DFT results

## isolated slab with 8 metal-atom layers built from bulk ferroelectric Pca21 HfO<sub>2</sub> in the (110) orientation, polar axis [001], F-substituted surfaces, 3 O per 36 Å² on each face exchanged for 2 F apiece
one-shot HSE06 on r2SCAN+rVV10 orbitals and geometries results
remark: not checked against measurements
bulk energy of the parent phase with respect to monoclinic P21/c bulk: 71.9 meV per cation

## a free-standing (001) film of 6 cation layers cut from tetragonal (P42/nmc) Hf0.5Zr0.5O2, indexed on a 3.6 × 3.6 × 5.2 Å cell, Hf and Zr in alternate planes, with 2 HF taken up on each face per 26 Å² cell
one-shot HSE06 on r2SCAN+rVV10 orbitals and geometries results
remark: not checked against measurements
bulk energy of the parent phase with respect to monoclinic P21/c bulk: 125.5 meV per cation

## slab model of the orthorhombic Pbcn ZrO<sub>2</sub> (101) surface (free-standing, 7 cation layers), orientation given in the axes of a 5.0 × 5.6 × 5.2 Å cell, both faces clean
one-shot HSE06 on r2SCAN+rVV10 orbitals and geometries results
remark: not checked against measurements
bulk energy of the parent phase with respect to monoclinic P21/c bulk: 108.6 meV per cation